Simulation summary

Calculations on iron lead germanide (Fe5Pb2Ge) in I4/mmm with rMS-RPBEl (remark: doubtful: it includes the strain energy of another functional's geometry) yield a heat of formation of 0.47 eV/atom.